* GaN(10-10) with each topmost Ga capped by one OH and each topmost N by one H, etch step *Ga + *OH + HF(g) + H2O(g) → *Ga-F + H2O(g) + H2O(g) (HF turning OH into H2O, with H2O as the proton's relay), lateral cell size: 0.99 nm²: r²SCAN+rVV10 E<sub>HOMO</sub> of the reacted slab (E<sub>vac</sub> = 0, any gas product removed) -6.79 eV, E<sub>LUMO</sub> − E<sub>vac</sub> of the slab (after the step, any gaseous product desorbed) -3.91 eV, change in outward dipole moment per cell after the reaction step and removal of any gaseous product, relative to the surface before the step -0.14 e Å
* single Cu adatom on Cu(111) with 25% of the surface-layer atoms replaced by Bi: DFT (PBEsol) (remark: the same calculation in r2SCAN+rVV10 missed its lab check on metal adatoms; the added element's arrangement is assumed) adatom binding energy relative to the free atom (negative = bound) -2.942 eV
* AlEt3 adsorbed on amorphous InGaZnO4 with 6.9 OH per nm², undissociated, 0.86 molecules/nm²: rev-vdW-DF2//r²SCAN+rVV10 (remark: not checked against measurements; one small patch, and a learned potential made the glass; counts from the monomer, though the vapour can be largely dimers; the surface is metastable, as it has a lower form; at best metastable, as a reacted form is lower in r2SCAN+rVV10) E<sub>slab</sub>+ads − E<sub>slab</sub> − E<sub>ads</sub>,free -1.74 eV
* non-crystalline SiO<sub>2</sub> with 4.1 surface OH per nm², reaction O-H* + (O)2Si(SiCl3)Cl* → (O)3Si(SiCl3)* + HCl (later ligand exchange; following O-H* + Si2Cl6 → O-Si(SiCl3)Cl2* + HCl and then O-H* + O-Si(SiCl3)Cl2* → (O)2Si(SiCl3)Cl* + HCl; the grafted Si is bonded to two O of the surface; SiCl3 = trichlorosilyl), 1.45 nm² simulation cell: r²SCAN+rVV10 (remark: one patch of a glass that a learned potential made) ZPVE correction to the activation barrier -0.08 eV
* Mn_W with an adjacent Se vacancy in freestanding single-layer 2H-WSe<sub>2</sub>: rev-vdW-DF2 (remark: its spin or shape changed in this method; not checked against measurements) binding energy (positive if bound) for neutral defects 0.71 eV
* the gas-phase dissociation PF2Cl → PF2 + Cl: ωB97M-V//ωB97X-D3(BJ) (remark: not checked against measurements) 0 K bond dissociation energy 3.75 eV
* the aqueous cleavage of the Si-Si bond of SiHF-Si on an edge of a ten-atom cage cut from silicon and capped with H, as on a (100) face (a cluster model of silicon) by water, 3 further explicit waters, in pure water, associative path: LC-ωPBE-D3(BJ)/SMD//B3LYP-D4 (remark: this method missed its lab check) Gibbs free energy of the product complex relative to the separated reactants at 25 °C -48.2 kJ/mol
* surface reaction CH<sub>2</sub>NHC* → CH<sub>2</sub>NC* + H* on the Ni-terminated δ-Ni<sub>2</sub>Si(100) surface (axes b < a < c): rev-vdW-DF2 (remark: this method missed its lab check) reaction barrier measured from the adsorbed reactant 0.91 eV